Calculated properties

crystal & method & nearest-neighbor Au distance at the saddle point of the minimum-barrier hop [Å] & z$_{TS}$ − z$_{top}$(clean) for the lowest-barrier hop [Å] & atoms-in-molecules (AIM) charge at the saddle point of the minimum-barrier hop [e] & abs(m$_s$) of the adatom from Hirshfeld partitioning, saddle point of the lowest-barrier hop [μB] \\
\hline
Na/Au(111) (single adatom) & r2SCAN+rVV10 & 2.86 & 2.41 & 0.87 & 0.00 \\